Calculated properties

| Formula | Space group | Theory | Remark | Mixing enthalpy with respect to Imm2 MgZn6O7 and Imm2 MgCd6O7 [meV atom⁻¹] |
|---|---|---|---|---|
| orthorhombic Cd4Zn2MgO7 | Imm2 | AM05 | doubtful: it includes the strain energy of another functional's geometry | 9.771 |